{"compound": "Sn2AuNi5", "space_group": "Amm2", "method": "rSCAN", "remark": "doubtful: it includes the strain energy of another functional's geometry", "formation energy [eV per atom]": -0.06}
{"compound": "AgKO2", "space_group": "C2/c", "method": "SevenNet-l3i5 (machine-learned potential)", "lowest optical phonon at the zone centre (negative if imaginary) [cm⁻¹]": 83.85}